First-principles data

Calculations on AgAlSSe (R3m) (+3% isotropic strain within the (0001) plane) with HSEsol yield a computed band gap of 0.16 eV.

With LDA (VWN), we obtain for 1T-ferrous chloride (P-3m1) a computed band gap of 0.00 eV.

With GW (G0W0@PBE), we obtain for cubic perovskite strontium titanate a computed band gap of 3.20 eV. Measurements on SrTiO3 (Pm-3m) find a band gap of 3.2 eV (bulk).

Calculations on Ta3VSe10 (Amm2) (at 1 GPa) with r2SCAN yield a computed band gap of 0.35 eV.

Calculations on 6H-silicon carbide (-0.8% isotropic strain within the (0001) plane) with mBJ yield a computed band gap of 2.92 eV. When unstrained SiC (6H, P63mc) is measured, the band gap is 3.0 eV (indirect).

Calculations on zinc sulfide (P63mc) (ε = +1.5% along [0001], all other strain components zero) with PBEsol yield a computed band gap of 2.00 eV. As measured, unstrained ZnS (phase not stated) has a band gap of 3.7 eV (298 K).

With LDA, we obtain for GeSi2N4 (Cc) (+0.5% uniaxial strain parallel to [010]) a computed band gap of 3.26 eV.

Calculations on Hf2ZrTiO8 (Cm) with HSE06 yield a computed band gap of 4.44 eV.